Computed values

Calculations on infinite-layer SrFeO2 with DFT (r2SCAN) yield a mass per unit volume of 5.31 g/cm3, an energy relative to competing phases of 71 meV atom⁻¹ and a cohesion energy of 5.28 eV per atom.